Simulation summary

Formula & Space group & System & Theory & Remark & Result \\
\hline
Ti₂AlN MAX phase & - & - & AM05 & - & D(E) averaged from about 0.2 eV below to about 0.2 eV above E_F 0.463 states/eV per atom \\
orthorhombic Hf₂TaTiO₈ & C222, #21 & - & optPBE-vdW & - & D(E) averaged from about 0.4 eV below to about 0.4 eV above E_F 0.334 states/eV per atom; spin polarization near E_F 66.93 %; max. atomic spin moment m_s 0.754 Bohr magnetons \\
Sn6Ge5Si & P3m1 & -1.6% biaxial strain in the (0001) plane & r2SCAN & - & D(E) averaged from about 0.4 eV below to about 0.4 eV above E_F 0.173 states/eV per atom; mean in-plane stress σ_∥ (positive = tensile) -1.922 GPa \\
Pd3Cu2In2 & R-3m & +1% biaxial strain in the (0001) plane, other dimensions held & r2SCAN & - & D(E) averaged from about 0.2 eV below to about 0.2 eV above E_F 0.345 states/eV per atom; elastic strain energy 2.910 meV per atom; mean in-plane stress σ_∥ (positive = tensile) 2.869 GPa \\
monoclinic Ag₃Bi₂ & C2/m, #12 & same cell size and shape as Ag₃In₂ & HSE06 & - & calculated bandgap energy 0.00 eV \\
tetragonal K₂SrCdSb₂ & P4̄m2, #115 & same cell size and shape as Rb₂SrCdSb₂ & AK13 & - & CBM effective mass 0.35 m_0 \\
hexagonal Ta₃Co₂Ga₃ & P6̄2m, #189 & - & PBEsol & - & D(E) averaged from about 0.2 eV below to about 0.2 eV above E_F 0.867 states/eV per atom \\
rhombohedral Li₃NbSeTe₃ & R3m, #160 & - & r2SCAN & without LO-TO splitting & maximum zone-center phonon frequency (no LO-TO splitting) 384 cm-1 \\
monoclinic Y₃Ru₂Zn₄ & C2/m, #12 & +3% isotropic strain within the (001) plane & r²SCAN+D3(BJ)+SOC & - & D(E) averaged from about 0.2 eV below to about 0.2 eV above E_F 0.624 states/eV per atom \\
tetragonal AuPd₂In₂ & I4mm, #107 & same cell size and shape as AuCu₂In₂ & r2SCAN & - & D(E) averaged from about 0.2 eV below to about 0.2 eV above E_F 0.387 states/eV per atom \\
rhombohedral Rb₂Au₆SnSi & R3m, #160 & - & PBEsol & - & reflectance R at λ = 589 nm 42.98 %; refractive index at 589 nm 3.010; extinction coefficient k at 589 nm 2.244; extinction coefficient k at 193 nm 1.444 \\
HfZrSnSe6 & P3m1 & - & MACE-MPA-0 (machine-learned potential) & doubtful: it relaxed to a cell whose proportions differ from the given one's by over 8%; without LO-TO splitting & maximum zone-center phonon frequency (no LO-TO splitting) 191 cm-1 \\